Calculated properties

orthorhombic FeNiZn4CdAg [Pmm2], superlattice, 2/2 stacking; PBEsol; energy of formation: 0.04 eV per atom